Computed values

Al5Ga3N8 (space group C222, #21), uniaxially strained by +1.5% along [100]; mBJ (remark: doubtful); directionally averaged hole effective mass (harmonic mean): 0.652 mₑ
C7H5IO2 (space group P2_1, #4); vdW-DF; directionally averaged hole effective mass (harmonic mean): 1.960 mₑ
YSb2O4Cl (space group P4/mmm); r2SCAN; directionally averaged hole effective mass (harmonic mean): 0.786 mₑ; Hill-averaged shear modulus GH: 46.28 GPa; polycrystalline Young's modulus (Hill): 117.5 GPa; elastic modulus C11: 197.7 GPa; elastic modulus C12: 107.4 GPa
ScIn3S6 (space group R32, #155), R32-type order, 50% pairs of dissimilar atoms; r2SCAN (remark: doubtful); directionally averaged hole effective mass (harmonic mean): 0.912 mₑ
CaBePH (space group P3m1, #156); WC; directionally averaged hole effective mass (harmonic mean): 0.404 mₑ
SiI3At (space group Pmn2_1, #31); mTASK; directionally averaged hole effective mass (harmonic mean): 1.530 mₑ
RbCuSi2 (space group P42/mmc); r2SCAN (remark: doubtful); directionally averaged hole effective mass (harmonic mean): 0.466 mₑ
NaCl3 (space group R-3m); vdW-DF-cx (remark: doubtful); directionally averaged hole effective mass (harmonic mean): 2.505 mₑ
SrGeH6 (space group R-3m, #166); SOGGA (remark: doubtful: the gap is so narrow that the bands may be inverted); directionally averaged hole effective mass (harmonic mean): 0.479 mₑ
beta-beryllium nitride, under biaxial strain of -1.5% in the (0001) plane; rSCAN; directionally averaged hole effective mass (harmonic mean): 0.792 mₑ; strain energy: 6.271 meV/atom; average in-plane stress (tensile positive): -9.791 GPa
Sr2ScBiSn2O9 (space group Cmmm, #65); r2SCAN; directionally averaged hole effective mass (harmonic mean): 1.382 mₑ; 50th-percentile optical transition energy: 7.097 eV
KCdCO3Cl (space group P-6m2, #187); LDA (remark: doubtful); directionally averaged hole effective mass (harmonic mean): 5.315 mₑ
HgZn6S7 (space group R3m, #160); r2SCAN; directionally averaged hole effective mass (harmonic mean): 0.600 mₑ
tin dioxide (SnO2) (space group I4/m, #87), lattice parameters set to PbO2 values; r2SCAN; directionally averaged hole effective mass (harmonic mean): 5.221 mₑ
RbKLiP (space group P6_3mc, #186); r2SCAN (remark: doubtful: it relaxed to a cell whose proportions differ from the given one's by over 8%); directionally averaged hole effective mass (harmonic mean): 1.083 mₑ
Li5PTe (space group P4/mmm, #123); LDA; directionally averaged hole effective mass (harmonic mean): 0.456 mₑ; Hill-averaged shear modulus GH: 31.43 GPa; polycrystalline Young's modulus (Hill): 74.10 GPa; elastic modulus C11: 94.73 GPa; elastic modulus C12: -5.89 GPa
Ca2LaCuSe4 (space group Cmmm, #65); r2SCAN (remark: doubtful); directionally averaged hole effective mass (harmonic mean): 0.652 mₑ
half-Heusler TiPtGe (space group F-43m, #216), uniaxially strained by +1.5% along [110]; r2SCAN; directionally averaged hole effective mass (harmonic mean): 0.613 mₑ; strain energy: 2.303 meV/atom; σ_uniaxial (tensile > 0): 2.833 GPa
Pb2Mg2SSe3 (space group P4mm, #99), under 3 GPa pressure; r2SCAN; directionally averaged hole effective mass (harmonic mean): 0.320 mₑ
C4H4Cl2 (space group P-1, #2); PBEsol+D3; directionally averaged hole effective mass (harmonic mean): 3.422 mₑ
NaGaS2 (space group I-42d, #122); SCAN; directionally averaged hole effective mass (harmonic mean): 0.677 mₑ
Nb2Os3Sn2 (space group R3m, #160); r2SCAN (remark: doubtful: the gap is so narrow that the bands may be inverted); directionally averaged hole effective mass (harmonic mean): 0.459 mₑ
AgGaSeSO8 (space group C2/m), C2/m order with 100% unlike pairs; SCAN+rVV10 (remark: doubtful); directionally averaged hole effective mass (harmonic mean): 3.389 mₑ
selenium (Se) (space group C222_1, #20), uniaxially strained by -3% along [010]; LDA (remark: doubtful: it relaxed to a cell whose proportions differ from the given one's by over 8%); directionally averaged hole effective mass (harmonic mean): 0.573 mₑ; strain energy: 1.145 meV/atom; σ_uniaxial (tensile > 0): -0.527 GPa; vs expt.: unstrained Se (trigonal, P3121): hole mass = 1.4 m_e (density-of-states)
AlAsSiS (space group P3m1), +1% biaxial strain in the (0001) plane; optB88-vdW; directionally averaged hole effective mass (harmonic mean): 0.514 mₑ
Al2PAs (space group R3m, #160); r2SCAN; directionally averaged hole effective mass (harmonic mean): 0.309 mₑ
Pb4H6Cl10Si4 (space group P-1, #2), uniaxially strained by -3.6% along [100]; GLLB-SC (remark: doubtful); directionally averaged hole effective mass (harmonic mean): 7.058 mₑ
C6H12N2O8 (space group P-1, #2); rVV10 (remark: doubtful); directionally averaged hole effective mass (harmonic mean): 3.121 mₑ
Sc2S2Te (space group Immm, #71); rSCAN; directionally averaged hole effective mass (harmonic mean): 0.288 mₑ
LuScH4F2 (space group I4/mmm, #139), lattice parameters set to LuAlH4F2 values; r2SCAN; directionally averaged hole effective mass (harmonic mean): 0.548 mₑ
Pb5Se4Te (space group P-3m1, #164); MVS; directionally averaged hole effective mass (harmonic mean): 0.604 mₑ
CuZn2P2O8 (space group P-1, #2); r2SCAN; directionally averaged hole effective mass (harmonic mean): 2.154 mₑ; max. atomic spin moment ms: 0.680 μB